Calculated properties

## ScAlO3 in Pmc21
GW (G0W0@HSE06) results
calculated bandgap energy: 6.54 eV

## ScMnAsO in P4/nmm, under biaxial strain of +0.5% in the (001) plane
CHGNet 0.3.0 (machine-learned potential) results
volume: 15.8 A^3/atom

## NaLi2TaSSe3 in Cm
r2SCAN results
formation energy per atom: -1.21 eV per atom

## Cu3AsSe3S in R3m
LDA results
electronic DOS in a window of about ±0.4 eV centered on the Fermi energy: 0.446 states/eV per atom
ω_max(Γ) of the simulation cell: 325.4 cm-1
mixing energy relative to Cu3AsS4 and Cu3AsSe4 in the P-43m structure: 3.822 meV atom⁻¹

## InNbO4 in F-43m
r2SCAN+D3(BJ) results
lowest zone-center optical phonon frequency (negative if imaginary): -26.73 cm-1
mean clamped-ion dielectric constant: 2.296
zero-frequency electronic refractive index (directional average): 1.515
optical birefringence (extraordinary minus ordinary): 0.000

## Be2C3 in Pnnm, +1.2% strain applied along the [010] axis
PBEsol results
calculated bandgap energy: 0.90 eV

## GeSi5 in Imm2, -1.5% strain applied along the [010] axis
PBEsol results
lowest zone-center optical phonon frequency (negative if imaginary): 109.9 cm-1

## AlBN2 in Pmc21, under biaxial strain of +1% in the (001) plane
WC results
calculated bandgap energy: 4.00 eV